Computed values

2H-WS2 (P63/mmc) with I on 2.08% of the S sites (7.7×10²⁰ cm⁻³), bulk layered crystal, periodic array of neutral dopants, at the undoped r2SCAN+rVV10 lattice, no spin-orbit coupling; LAK on r²SCAN+rVV10 geometries (remark: not checked against measurements; its carriers are neither clearly free nor bound); fraction of the conduction band edge state on iodine 2.5 %; CBM spin splitting (minority − majority) 0.021 eV